DFT results

Task: estimate the transition-state theory on rev-vdW-DF2//r2SCAN+rVV10 result for the etch step Cl2(g) → Cl (on a further I) + Cl (on the site's own Ge), with none of the surface's bonds parted, and I-I formed (the first reaction of Cl2 near the Ge-Ge dimer bond of (*Ge)2(*GeI)GeI) on (2×1)-reconstructed Ge(100) carrying one I on every dimer atom (1.28 nm² cell) (remark: r2SCAN+rVV10 missed its lab check on barriers; a lower path may exist; another bond may react more easily).
Answer: base-10 logarithm of the forward rate per unoccupied site in s⁻¹, from the gas at 1 Torr, 25 °C -7.7, base-10 logarithm of the forward rate per unoccupied site in s⁻¹, from the gas at 1 Torr, 250 °C -3.6, base-10 logarithm of the forward rate per unoccupied site in s⁻¹, from the gas at 1 Torr, 600 °C -1.3, lg(k/s⁻¹) at 25 °C, reactant already adsorbed -2.0, lg(k/s⁻¹) at 250 °C, reactant already adsorbed 3.8 and lg(k/s⁻¹) at 600 °C, reactant already adsorbed 6.8

Task: estimate the transition-state theory on r2SCAN+rVV10 result for the etch step (*O)ZrF3 + HF(g) → *OH + ZrF4(g) (HF breaking the last Zr-O back bond; once the site has reacted with 2 HF; Zr in place of the reacting Si atom; the site also has a dative bond to *OH) on α-cristobalite SiO2(101) surface with 4.9 single silanols/nm² (1.63 nm² cell) (remark: this method missed its lab check on barriers; the products lie above the transition state; the saddle may be that of another motion).
Answer: log10 of the forward rate per vacant site (s⁻¹) from the gas at a reactant partial pressure of 1 Torr and 25 °C 0.5, log10 of the forward rate per vacant site (s⁻¹) from the gas at a reactant partial pressure of 1 Torr and 250 °C 1.1, log10 of the forward rate per vacant site (s⁻¹) from the gas at a reactant partial pressure of 1 Torr and 600 °C 1.5, log10 of the rate constant in s⁻¹ for passage from the adsorbed state through the TS at 25 °C 0.9, log10 of the rate constant in s⁻¹ for passage from the adsorbed state through the TS at 250 °C 5.5 and log10 of the rate constant in s⁻¹ for passage from the adsorbed state through the TS at 600 °C 8.0

Task: estimate the transition-state theory on HSE06-D3(BJ)//r2SCAN+rVV10 result for the etch step (*Si)2(*SiH)Si• + COF2(g) → (*Si)2(*SiH)SiF + COF(g) (the dangling bond taking F from COF2) on H/Si(100)-(2×1) with H-Si-Si-H dimers (1.18 nm² cell) (remark: this method missed its lab check on barriers; semilocal DFT tends to lower or remove radicals' barriers).
Answer: log10 of the forward rate per vacant site (s⁻¹) from the gas at a reactant partial pressure of 1 Torr and 25 °C -16.6, log10 of the forward rate per vacant site (s⁻¹) from the gas at a reactant partial pressure of 1 Torr and 250 °C -8.3, log10 of the forward rate per vacant site (s⁻¹) from the gas at a reactant partial pressure of 1 Torr and 600 °C -3.6, log10 of the rate constant in s⁻¹ for passage from the adsorbed state through the TS at 25 °C -9.3 and log10 of the rate constant in s⁻¹ for passage from the adsorbed state through the TS at 250 °C 0.2